DFT results

We ran PET-MAD-S 1.6 (machine-learned potential) on SrSiN2 (P4/nmm, #129) and found that its minimum optical phonon frequency ω_min at the Γ point (imaginary modes negative) is 150.5 1/cm.